Simulation summary

At the HSE06 level, NiPdPt6Ge4 (nickel palladium platinum germanide) [Pm, monoclinic] shows a density of states within about 0.4 eV of the Fermi level of 0.153 states/eV per atom and an energy of mixing from PdPt3Ge2 and NiPt3Ge2 in the Pmc21 structure of 2.696 meV/atom. According to r²SCAN, TaNbS4 (tantalum niobium sulfide) [P2/m, monoclinic] has a density of states within about 0.4 eV of the Fermi level of 0.488 states/eV per atom. At the PBEsol level, titanium substituting for yttrium in Y-Cu-Zn compound YCu2Zn3 [P6/mmm, hexagonal] (sublattice concentration 1/6) shows a density of states within about 0.4 eV of the Fermi level of 0.470 states/eV per atom. At the HSE06 level, a neutral missing zirconium atom (site 4 of 4) in Sc-Zr-Ni-Sn compound ScZr4Ni5Sn5 [R3m, rhombohedral] (supercell size: 45 atoms) shows a density of states within about 0.4 eV of the Fermi level of 0.374 states/eV per atom. At the r2SCAN+rVV10 level, TaTiCo3Ru3 [Pm] shows a density of states within about 0.4 eV of the Fermi level of 1.151 states/eV per atom. According to PBEsol, iodine substituting for tellurium in Sc7Te (scandium telluride) [Cmcm, orthorhombic] (sublattice concentration 1/4) (remark: doubtful: it relaxed to a cell whose proportions differ from the given one's by over 8%) has a density of states within about 0.4 eV of the Fermi level of 1.288 states/eV per atom. According to HISS, a neutral Ti interstitial in Ti2Se3 [P21/m] (30-atom cell) has a density of states within about 0.4 eV of the Fermi level of 0.296 states/eV per atom. According to mBEEF, the La-Ce-Co-Sn compound La4Ce2CoSn2 [Amm2, orthorhombic] has a density of states within about 0.4 eV of the Fermi level of 1.426 states/eV per atom, a spin polarisation near the Fermi level of 37.58 % and a largest spin moment on one atom of 1.166 μB. According to r²SCAN, Ti2SiMoC4 [P3m1, trigonal] has a density of states within about 0.4 eV of the Fermi level of 0.280 states/eV per atom. At the HSE12 level, As substituting for Se (site 2 of 4) in Ta2WSe4Te2 [P3m1] (1 in 16) (remark: doubtful: the cell's symmetry or starting geometry may have kept it from a lower structure) shows a density of states within about 0.4 eV of the Fermi level of 0.411 states/eV per atom. At the r²SCAN level, the Au-Ag-In compound AuAg6In2 [C2/m, monoclinic] shows a density of states within about 0.4 eV of the Fermi level of 0.261 states/eV per atom. At the HSE06 level, Mn substituting for Ta in L12 TaIr3 [Pm-3m] (1 in 8) shows a density of states within about 0.4 eV of the Fermi level of 0.303 states/eV per atom, a spin polarisation near the Fermi level of 12.68 %, a net spin moment of the cell of 4.376 μB and a largest spin moment on one atom of 4.295 μB. According to r²SCAN, Ba3EuTi4O10 (barium europium titanium oxide) [I4/mmm, tetragonal] has a density of states within about 0.4 eV of the Fermi level of 0.466 states/eV per atom, a spin polarisation near the Fermi level of 45.94 %, a largest spin moment on one atom of 6.795 μB and an energy of mixing from Ba2Ti2O5 and Eu2Ti2O5 in the P4/mmm structure of 16.34 meV/atom. At the HISS level, TaWS3Te [P1, triclinic] shows a density of states within about 0.4 eV of the Fermi level of 0.316 states/eV per atom. At the LDA level, Ca5NbN4F2 [Amm2, orthorhombic] shows a density of states within about 0.4 eV of the Fermi level of 0.205 states/eV per atom. At the r2SCAN+SOC level, Ta8CuN9 (tantalum copper nitride) [R3m, rhombohedral] (distant dopant pair) shows a density of states within about 0.4 eV of the Fermi level of 0.263 states/eV per atom and an interaction energy of the pair (negative for attraction) of -0.006 eV. According to HSE06, S substituting for Te (site 1 of 2) in Sc5BiTe4 [C2/m] (1 in 12) has a density of states within about 0.4 eV of the Fermi level of 0.406 states/eV per atom. According to r2SCAN+SOC, W substituting for V (site 4 of 4) in V15Rh [Pm-3m] (1 in 30) has a density of states within about 0.4 eV of the Fermi level of 1.333 states/eV per atom. According to PBEsol, arsenic substituting for phosphorus (8-fold site) in La2ScRh4P3 (lanthanum scandium rhodium phosphide) [P-4m2, tetragonal] (sublattice concentration 1/12) has a density of states within about 0.4 eV of the Fermi level of 0.578 states/eV per atom. At the LDA level, pyrite-type FeTe2 [Pa-3, cubic] shows a density of states within about 0.4 eV of the Fermi level of 0.942 states/eV per atom. At the SG4 level, Te substituting for Cu in LaCuO3 [R-3c] (1 in 8) shows a density of states within about 0.4 eV of the Fermi level of 0.279 states/eV per atom. At the optB88-vdW level, a neutral missing tin atom (site 2 of 3) in Sn3Ge7Si6 [Cm, monoclinic] (supercell size: 32 atoms) shows a density of states within about 0.4 eV of the Fermi level of 0.176 states/eV per atom. At the PBEsol level, SnSi7 (tin silicide) [P21/m, monoclinic] shows a density of states within about 0.4 eV of the Fermi level of 0.148 states/eV per atom. At the r2SCAN+SOC level, the Sr-Au-Zn compound SrAu4Zn6 [P-6m2, hexagonal] shows a density of states within about 0.4 eV of the Fermi level of 0.348 states/eV per atom. According to HISS+SOC, zirconium substituting for titanium (next to 6 N) in TiMoCN [P-3m1, trigonal] (sublattice concentration 1/8) (remark: doubtful: the cells may be in different spin or electronic states, so their differences needn't come from the stated change) has a density of states within about 0.4 eV of the Fermi level of 0.321 states/eV per atom. At the HISS level, a neutral platinum antisite on the gold site in Ba-Mg-Pt-Au compound BaMg2PtAu [I4mm, tetragonal] (supercell size: 25 atoms) shows a density of states within about 0.4 eV of the Fermi level of 0.335 states/eV per atom. At the r²SCAN level, W substituting for Zr in Zr2NiZn3 [P63/mmc] (1 in 12) shows a density of states within about 0.4 eV of the Fermi level of 0.800 states/eV per atom. At the r2SCAN+rVV10 level, In3Te4 (indium telluride) [R-3m, rhombohedral] shows a density of states within about 0.4 eV of the Fermi level of 0.205 states/eV per atom. At the HSE06 level, TaNb3AsP3 [Cm, monoclinic] shows a density of states within about 0.4 eV of the Fermi level of 0.144 states/eV per atom. At the PBEsol level, the Ti-V-Rh-Ga compound TiVRhGa [F-43m, cubic] (remark: doubtful: the moment doesn't fit the electron count, so bands are partly filled on this k-mesh) shows a density of states within about 0.4 eV of the Fermi level of 0.419 states/eV per atom, a spin polarisation near the Fermi level of -56.72 % and a largest spin moment on one atom of 2.214 μB. According to TASK, A15 V3Au [Pm-3n] (remark: doubtful: the cells may be in different spin or electronic states, so their differences needn't come from the stated change) has a density of states within about 0.4 eV of the Fermi level of 1.251 states/eV per atom. According to r2SCAN+SOC, platinum substituting for palladium in Ir-Pd-Zn compound Ir2PdZn4 [I4/mmm, tetragonal] (sublattice concentration 1/4) has a density of states within about 0.4 eV of the Fermi level of 0.244 states/eV per atom.